P substituting for Ti at the (011) twin boundary in C54 TiSi2, most stable site, one solute atom per 1.13 nm², with a the shortest axis and c the longest
functional: r2SCAN
solute-to-nearest-Si distance for the P solute: 2.29 Å
solute-to-nearest-Ti distance for the P solute: 2.72 Å
Bader charge on the P solute atom: -0.99 e
Voronoi volume of the P solute: 15.9 Å^3

P substitution for Si at the (114)[11̄0] symmetric tilt GB in C11b-type WSi₂, solute at its minimum-energy site, area per solute 0.82 nm²
functional: r2SCAN
solute-to-nearest-Si distance for the P solute: 2.33 Å
solute-to-nearest-W distance for the P solute: 2.50 Å
Bader charge on the P solute atom: -1.04 e
Voronoi volume of the P solute: 14.4 Å^3

P substituting for Co at the coincidence interface of Si-terminated CoSi2(111) with two sheets of graphene, most stable site, one solute atom per 1.10 nm², matched at 3:7 surface cells, rotated by 10.9°, graphene strained by 0.1% and 0.1%
functional: r²SCAN+rVV10
remark: an idealized interface, with no sites tried inside the graphene
solute-to-nearest-Si distance for the P solute: 2.38 Å
Bader charge on the P solute atom: -1.36 e
Voronoi volume of the P solute: 16.3 Å^3

P substituting for W at the tetragonal WSi₂(110)/Ti-terminated TiN(111) coincidence interface, lowest-energy site, one solute atom per 0.71 nm², 4:9 surface unit cell match, twist angle 0.2°, TiN strain 1.2% and 0.4%
functional: r2SCAN
remark: an idealized interface, with no sites tried inside the TiN
solute-to-nearest-Si distance for the P solute: 2.32 Å
solute-to-nearest-Ti distance for the P solute: 2.59 Å
solute-to-nearest-W distance for the P solute: 2.60 Å
Bader charge on the P solute atom: -1.40 e
m_Hirshfeld of the P solute: 0.00 μB
Voronoi volume of the P solute: 14.3 Å^3

P substituting for Co at the coincidence interface of Si-terminated CoSi2(111) with Ti(0001), most stable solute site, one solute atom every 0.86 nm², 7:12 match of surface cells, rotated 10.9°, Ti strained -2.2% and -2.2% in-plane
functional: r2SCAN
remark: an idealized interface, with no sites tried inside the Ti; the partner has distorted; the host has moments that may be an artifact; the interface was relaxed in a higher electronic state
solute-to-nearest-Si distance for the P solute: 2.39 Å
solute-to-nearest-Ti distance for the P solute: 2.50 Å
Bader charge on the P solute atom: -1.39 e
Voronoi volume of the P solute: 13.6 Å^3

P_Ni substitutional defect at the Σ11 (113) symmetric [11̄0]-tilt grain boundary in fluorite NiSi₂, solute at its minimum-energy site, area per solute 0.72 nm²
functional: r2SCAN
solute-to-nearest-Si distance for the P solute: 2.29 Å
Bader charge on the P solute atom: -1.64 e
Voronoi volume of the P solute: 14.9 Å^3